{"compound": "GaAs(110) (F-43m) on a CuInS2(110) (I-42d) substrate", "method": "r²SCAN+rVV10 with HSE06 band edges", "valence offset (film less substrate) [eV]": 0.59}
{"compound": "BaZnOS(010) (Cmcm) on an AlF3(11-20) (R-3c) substrate", "method": "r²SCAN+rVV10 with HSE06 band edges", "valence offset (film less substrate) [eV]": 6.31, "conduction offset (film less substrate) [eV]": -1.06}
{"compound": "AlInP2(100) (P-4m2) [zincblende (110)] on a SiGe(110) (F-43m) substrate", "method": "r²SCAN+rVV10 with HSE06 band edges", "remark": "not checked against measurements", "valence offset (film less substrate) [eV]": -1.06, "conduction offset (film less substrate) [eV]": 0.11}
{"compound": "MgSiAs2(110) (I-42d) on a ZnGeAs2(110) (I-42d) substrate, fit 2", "method": "HSE06", "remark": "this method missed its lab check", "valence offset (film less substrate) [eV]": -0.61, "conduction offset (film less substrate) [eV]": 0.09}
{"compound": "HfO2(100) (Pca21) on a Cu2ZnGeS4(001) (I-42m) substrate", "method": "r²SCAN+rVV10 with HSE06 band edges", "valence offset (film less substrate) [eV]": -3.55, "conduction offset (film less substrate) [eV]": 0.83}
{"compound": "MoO3(100) (Pnma) on a Ta3I7(001) (Cmce) substrate", "method": "r²SCAN+rVV10 with HSE06 band edges", "valence offset (film less substrate) [eV]": -2.48, "conduction offset (film less substrate) [eV]": -0.52}
{"compound": "GaN(100) (F-43m) on a CuInO2(01-12) (R-3m) substrate", "method": "r²SCAN+rVV10 with HSE06 band edges", "valence offset (film less substrate) [eV]": 0.06, "conduction offset (film less substrate) [eV]": 1.38}
{"compound": "Al2O3(100) (C2/m) on a HfSe3(001) (P21/m) substrate", "method": "r²SCAN+rVV10 with HSE06 band edges", "valence offset (film less substrate) [eV]": -2.17, "conduction offset (film less substrate) [eV]": 3.65}
{"compound": "AlInAs2(100) (P-4m2) [zincblende (110)] on an AlGaAs2(112) (P-4m2) [zincblende (110)] substrate, fit 4", "method": "r²SCAN+rVV10 with dielectric-dependent hybrid r²SCAN band edges", "remark": "not checked against measurements", "valence offset (film less substrate) [eV]": 0.14, "conduction offset (film less substrate) [eV]": -0.13}
{"compound": "AlN(0001)A (P63mc) on a Zr2N2S(0001) (P63/mmc) substrate", "method": "r²SCAN+rVV10 with HSE06 band edges", "valence offset (film less substrate) [eV]": -1.97, "conduction offset (film less substrate) [eV]": 2.24}
{"compound": "Cc Cu2SiS3(010) on R-3m SrZrN2(10-14)", "method": "r²SCAN+rVV10 with HSE06 band edges", "valence offset (film less substrate) [eV]": -0.35, "conduction offset (film less substrate) [eV]": 1.01}
{"compound": "CdO(100) (Fm-3m) on an AgAlTe2(101) (I-42d) substrate", "method": "r²SCAN+rVV10 with HSE06 band edges", "valence offset (film less substrate) [eV]": -1.42, "conduction offset (film less substrate) [eV]": -2.50}
{"compound": "SrBiO3(010) (P21/c) on a LiAlSi(110) (F-43m) substrate", "method": "r²SCAN+rVV10 with HSE06 band edges", "valence offset (film less substrate) [eV]": -0.95, "conduction offset (film less substrate) [eV]": -0.33}
{"compound": "BaTe3(100) (P-421m) on a SrIn2P2(10-10) (P63/mmc) substrate", "method": "r²SCAN+rVV10 with HSE06 band edges", "valence offset (film less substrate) [eV]": -1.41, "conduction offset (film less substrate) [eV]": -1.03}
{"compound": "La2SiO5(010) (P21/c) on a GaSe(0001) (P-6m2) substrate", "method": "r²SCAN+rVV10 with HSE06 band edges", "valence offset (film less substrate) [eV]": -1.30, "conduction offset (film less substrate) [eV]": 3.16}
{"compound": "ScAl3N4(010) (Cm) [wurtzite (11-20)] on a Bi2MoO6(120) (Pca21) substrate", "method": "r²SCAN+rVV10 with HSE06 band edges", "valence offset (film less substrate) [eV]": 0.98, "conduction offset (film less substrate) [eV]": 2.98}
{"compound": "AlGaAs2(112) (P-4m2) [zincblende (110)] on a ZnSnAs2(110) (I-42d) substrate, fit 3", "method": "HSE06", "remark": "not checked against measurements", "valence offset (film less substrate) [eV]": -0.42, "conduction offset (film less substrate) [eV]": 0.68}
{"compound": "RbH(100) (Fm-3m) on a La4O4Se3(100) (Amm2) substrate", "method": "r²SCAN+rVV10 with HSE06 band edges", "valence offset (film less substrate) [eV]": 0.13, "conduction offset (film less substrate) [eV]": 1.81}
{"compound": "Ba2OTe(001) (P4/nmm) on an In2Si2O7(110) (C2/m) substrate", "method": "r²SCAN+rVV10 with HSE06 band edges", "valence offset (film less substrate) [eV]": 2.91, "conduction offset (film less substrate) [eV]": 0.55}
{"compound": "P-3m1 Er2O2Se(0001) on I41/amd NbBO4(100)", "method": "r²SCAN+rVV10 with HSE06 band edges", "remark": "4f levels left out", "valence offset (film less substrate) [eV]": 2.91, "conduction offset (film less substrate) [eV]": 1.58}
{"compound": "GaAs(110) (F-43m) on an InP(110) (F-43m) substrate", "method": "r²SCAN+rVV10 with dielectric-dependent hybrid r²SCAN band edges", "valence offset (film less substrate) [eV]": 0.38}
{"compound": "P63mc MgTe(11-20) on Pnma SrV2O6(101)", "method": "r²SCAN+rVV10 with HSE06 band edges", "valence offset (film less substrate) [eV]": 3.48, "conduction offset (film less substrate) [eV]": 2.38}
{"compound": "P3121 BaZnO2(0001) on P63/mmc MoTe2(0001)", "method": "r²SCAN+rVV10 with HSE06 band edges", "valence offset (film less substrate) [eV]": -0.32, "conduction offset (film less substrate) [eV]": 2.45}
{"compound": "As2Te3(001) (C2/m) on a La2GeI2(0001) (R-3m) substrate", "method": "r²SCAN+rVV10 with HSE06 band edges", "valence offset (film less substrate) [eV]": 0.27, "conduction offset (film less substrate) [eV]": 0.30}